First-principles data

Compound & System & Method & Remark & Result \\
\hline
amorphous In-Ga-Zn-O (In:Ga:Zn = 5:1:3) & Ga atom (bonded to 5 O; to 6 O without the defect; 3.67 Å from the defect) at an O vacancy holding two H (charge 0; as two H on metals; the missing O was bonded to 3 In and 1 Zn; nearest metals In at 1.9 Å, In at 2.5 Å, In at 2.5 Å, Zn at 2.6 Å and In at 3.6 Å) & LAK on r²SCAN geometries & such values missed their lab check; a learned potential made the glass; the sign means little, as η is near 1 & ⁷¹Ga quadrupole coupling constant (C_Q) -17.3 MHz \\
amorphous In-Ga-Zn-O (In:Ga:Zn = 3:1:2) & Ga atom (bonded to 4 O; 2.72 Å from the defect) at interstitial H (charge +1; as a hydroxyl; nearest metals Ga at 2.7 Å, In at 2.8 Å, In at 2.8 Å, In at 2.8 Å and Zn at 2.9 Å) & DFT-r2SCAN & such values missed their lab check; a learned potential made the glass; includes a lasting rearrangement of the glass & ⁷¹Ga quadrupole coupling constant (C_Q) -13.9 MHz; quadrupolar asymmetry 0.52 \\
a-GaZnO (Ga:Zn = 5:1) & Ga atom (bonded to 4 O; 2.40 Å from the defect) at interstitial H (charge -1; as a hydroxyl; nearest metals Ga at 2.4 Å, Ga at 2.6 Å, Ga at 2.6 Å, Ga at 2.8 Å and Zn at 2.8 Å) & DFT-r2SCAN & such values missed their lab check; a learned potential made the glass; it may ionize in a larger cell; metals trap two of the electrons, and in HSE06 such forms are almost never as stable as charge +1; includes a lasting rearrangement of the glass & ⁷¹Ga quadrupole coupling constant (C_Q) 7.8 MHz; quadrupolar asymmetry 0.79 \\
amorphous In-Ga-Zn-O (In:Ga:Zn = 2:2:1) & Ga atom (bonded to 4 O at 1.82 to 1.89 Å) (the lower in coupling of 2 such), defect-free, quenched sample 4 & HSE06 on r²SCAN geometries & such values missed their lab check; a learned potential made the glass & ⁷¹Ga quadrupole coupling constant (C_Q) 10.2 MHz \\
a-InGaO (In:Ga = 1:2) & Ga atom (neighbours O at 1.81, 1.84, 1.93 and 2.14 Å; H at 1.72 Å; nearest metal Ga at 2.78 Å; 1.72 Å from the defect) at an O vacancy holding one H (charge +1; as H on metal; the missing O was bonded to 4 Ga; nearest metals Ga at 1.8 Å, Ga at 2.0 Å, Ga at 2.2 Å, Ga at 2.2 Å and Ga at 3.3 Å) & DFT-r2SCAN & such values missed their lab check; a learned potential made the glass & ⁷¹Ga quadrupole coupling constant (C_Q) -25.8 MHz; quadrupolar asymmetry 0.51 \\
amorphous InGaZnO$_{4}$ generated with a cooling rate of 3 K/ps & Ga atom (bonded to 4 O at 1.83 to 1.92 Å), defect-free, quenched sample 8 & HSE06 on r²SCAN geometries & such values missed their lab check; a learned potential made the glass & ⁷¹Ga quadrupole coupling constant (C_Q) 13.6 MHz \\
amorphous In-Ga-Zn-O (In:Ga:Zn = 2:1:1) & Ga atom (bonded to 4 O at 1.83 to 1.88 Å), defect-free, quenched sample 6 & HSE06 on r²SCAN geometries & such values missed their lab check; a learned potential made the glass & ⁷¹Ga quadrupole coupling constant (C_Q) 19.5 MHz \\
amorphous In-Ga-Zn-O (In:Ga:Zn = 3:1:1) & Ga atom (bonded to 5 O; 3.70 Å from the defect) at an O vacancy holding one H (charge +1; as H on metal; the missing O was bonded to 1 In and 3 Zn; nearest metals Zn at 2.0 Å, Zn at 2.1 Å, Zn at 2.4 Å, In at 2.5 Å and In at 3.0 Å) & HSE06 on r²SCAN geometries & such values missed their lab check; a learned potential made the glass & ⁷¹Ga quadrupole coupling constant (C_Q) 15.5 MHz \\
a-InGaO (In:Ga = 1:5) & Ga atom (bonded to 5 O at 1.89 to 2.10 Å), defect-free, quenched sample 1 & r²SCAN with semicore states & such values missed their lab check; a learned potential made the glass & ⁷¹Ga quadrupole coupling constant (C_Q) 12.3 MHz \\
a-GaZnO (Ga:Zn = 2:1) & Ga atom (bonded to 5 O; to 4 O without the defect; 2.91 Å from the defect) at interstitial H (charge -1; as a hydroxyl; nearest metals Ga at 2.4 Å, Zn at 2.4 Å, Ga at 2.7 Å, Ga at 2.9 Å and Ga at 2.9 Å) & LAK on r²SCAN geometries & such values missed their lab check; a learned potential made the glass; metals trap two of the electrons, and in HSE06 such forms are almost never as stable as charge +1; includes a lasting rearrangement of the glass & ⁷¹Ga quadrupole coupling constant (C_Q) 15.9 MHz \\
amorphous In-Ga-Zn-O (In:Ga:Zn = 1:2:1) & Ga atom (bonded to 4 O; 3.96 Å from the defect) at an O vacancy holding one H (charge +1; as H on metal; the missing O was bonded to 1 Ga and 3 Zn; nearest metals Zn at 1.7 Å, Zn at 1.9 Å, Zn at 2.1 Å, Ga at 2.7 Å and In at 3.5 Å) & HSE06 on r²SCAN geometries & such values missed their lab check; a learned potential made the glass & ⁷¹Ga quadrupole coupling constant (C_Q) 13.4 MHz \\
a-GaZnO (Ga:Zn = 1:2) & Ga atom (bonded to 4 O; 3.11 Å from the defect) at an O vacancy (charge +2; the missing O was bonded to 4 Zn; nearest metals Zn at 2.2 Å, Zn at 2.6 Å, Zn at 3.0 Å, Ga at 3.1 Å and Zn at 3.2 Å) & HSE06 on r²SCAN geometries & such values missed their lab check; a learned potential made the glass & ⁷¹Ga quadrupole coupling constant (C_Q) 19.2 MHz \\
amorphous In-Ga-Zn-O (In:Ga:Zn = 1:1:2) & Ga atom (bonded to 4 O; 2.91 Å from the defect) at an O vacancy holding two H (charge 0; as two H on metals; the missing O was bonded to 3 In and 1 Zn; nearest metals In at 2.1 Å, Zn at 2.3 Å, In at 2.5 Å, In at 2.6 Å and Zn at 3.4 Å) & HSE06 on r²SCAN geometries & such values missed their lab check; a learned potential made the glass; includes a lasting rearrangement of the glass & ⁷¹Ga quadrupole coupling constant (C_Q) 15.7 MHz \\
a-InGaO (In:Ga = 1:1) & Ga atom (bonded to 4 O; 3.70 Å from the defect) at interstitial H (charge -1; as H on metal; nearest metals Ga at 1.6 Å, Ga at 2.0 Å, Ga at 2.8 Å, In at 3.2 Å and In at 3.2 Å) & DFT-r2SCAN & such values missed their lab check; a learned potential made the glass; usually not the lowest form at this charge & ⁷¹Ga quadrupole coupling constant (C_Q) 30.0 MHz; quadrupolar asymmetry 0.69 \\
amorphous In-Ga-Zn-O (In:Ga:Zn = 1:3:2) & Ga atom (with a share of the trapped electrons; neighbours O at 1.89, 1.90 and 1.99 Å; nearest metal Ga at 2.45 Å; 3.46 Å from the defect) at interstitial H (charge -1; as a hydroxyl; nearest metals Ga at 2.4 Å, Zn at 2.7 Å, Ga at 2.9 Å, In at 3.1 Å and In at 3.2 Å) & LAK on r²SCAN geometries & such values missed their lab check; a learned potential made the glass; metals trap two of the electrons, and in HSE06 such forms are almost never as stable as charge +1; includes a lasting rearrangement of the glass & ⁷¹Ga quadrupole coupling constant (C_Q) 32.3 MHz; quadrupolar asymmetry 0.87 \\
amorphous In-Ga-Zn-O (In:Ga:Zn = 1:4:1) & Ga atom (bonded to 4 O; 2.77 Å from the defect) at interstitial H (charge +1; as a hydroxyl; nearest metals Ga at 2.4 Å, Ga at 2.6 Å, In at 2.6 Å, Ga at 2.8 Å and Ga at 2.9 Å) & DFT-r2SCAN & such values missed their lab check; a learned potential made the glass; includes a lasting rearrangement of the glass & ⁷¹Ga quadrupole coupling constant (C_Q) -15.8 MHz; quadrupolar asymmetry 0.60 \\
a-InGaO (In:Ga = 3:1) & Ga atom (bonded to 5 O; to 4 O without the defect; 3.01 Å from the defect) at interstitial H (charge -1; as a hydroxyl; nearest metals Ga at 2.5 Å, In at 2.6 Å, In at 2.9 Å, Ga at 3.0 Å and In at 3.1 Å) & DFT-r2SCAN & such values missed their lab check; a learned potential made the glass; metals trap two of the electrons, and in HSE06 such forms are almost never as stable as charge +1 & ⁷¹Ga quadrupole coupling constant (C_Q) 9.6 MHz; quadrupolar asymmetry 0.76 \\
amorphous In-Ga-Zn-O (In:Ga:Zn = 2:3:1) & Ga atom (neighbours O at 1.89, 1.90, 1.90 and 2.00 Å; H at 1.69 Å; nearest metal Ga at 2.87 Å; 1.69 Å from the defect) at an O vacancy holding one H (charge -1; as H on metal; the missing O was bonded to 1 In and 2 Ga; nearest metals Ga at 2.0 Å, In at 2.1 Å, Ga at 2.2 Å, Ga at 2.6 Å and Ga at 3.4 Å) & LAK on r²SCAN geometries & such values missed their lab check; a learned potential made the glass; it may ionize in a larger cell; metals trap two of the electrons, and in HSE06 such forms are almost never as stable as charge +1 & ⁷¹Ga quadrupole coupling constant (C_Q) 18.2 MHz; quadrupolar asymmetry 0.32 \\
amorphous In-Ga-Zn-O (In:Ga:Zn = 2:1:2) & Ga atom (bonded to 5 O at 1.88 to 2.11 Å), defect-free, quenched sample 3 & r²SCAN with semicore states & such values missed their lab check; a learned potential made the glass; the sign means little, as η is near 1 & ⁷¹Ga quadrupole coupling constant (C_Q) 4.0 MHz \\
a-GaZnO (Ga:Zn = 1:1) & Ga atom (bonded to 4 O at 1.83 to 1.88 Å), defect-free, quenched sample 1 & HSE06 on r²SCAN geometries & such values missed their lab check; a learned potential made the glass & ⁷¹Ga quadrupole coupling constant (C_Q) 21.1 MHz \\
amorphous In-Ga-Zn oxide (In:Ga:Zn = 3:2:1) & Ga atom (bonded to 4 O; 3.46 Å from the defect) at an O vacancy (charge +2; the missing O was bonded to 2 In and 1 Ga; nearest metals In at 2.0 Å, In at 2.4 Å, Ga at 2.6 Å, Ga at 3.0 Å and Ga at 3.4 Å) & LAK on r²SCAN geometries & such values missed their lab check; a learned potential made the glass & ⁷¹Ga quadrupole coupling constant (C_Q) 9.6 MHz \\
amorphous In-Ga oxide (In:Ga = 2:1) & Ga atom (bonded to 4 O; 3.48 Å from the defect) at an O vacancy (charge +2; the missing O was bonded to 1 In and 2 Ga; nearest metals Ga at 2.3 Å, Ga at 2.4 Å, In at 2.4 Å, Ga at 3.1 Å and Ga at 3.1 Å) & HSE06 on r²SCAN geometries & such values missed their lab check; a learned potential made the glass; the structure isn't a minimum in HSE06; includes a lasting rearrangement of the glass & ⁷¹Ga quadrupole coupling constant (C_Q) 19.3 MHz \\
amorphous In-Ga-Zn-O (In:Ga:Zn = 1:1:4) & Ga atom (bonded to 4 O; 2.84 Å from the defect) at an O vacancy (charge +2; the missing O was bonded to 1 In, 1 Ga and 1 Zn; nearest metals In at 2.2 Å, Zn at 2.3 Å, Ga at 2.8 Å, Zn at 3.1 Å and Zn at 3.4 Å) & DFT-r2SCAN & such values missed their lab check; a learned potential made the glass & ⁷¹Ga quadrupole coupling constant (C_Q) 24.6 MHz; quadrupolar asymmetry 0.38 \\
a-Ga$_{2}$O$_{3}$ & Ga atom (bonded to 4 O; to 5 O without the defect; 3.85 Å from the defect) at interstitial H (charge -1; as H on metal; nearest metals Ga at 1.6 Å, Ga at 1.7 Å, Ga at 2.5 Å, Ga at 2.6 Å and Ga at 3.2 Å) & DFT-r2SCAN & such values missed their lab check; a learned potential made the glass; usually not the lowest form at this charge & ⁷¹Ga quadrupole coupling constant (C_Q) 15.2 MHz; quadrupolar asymmetry 0.69 \\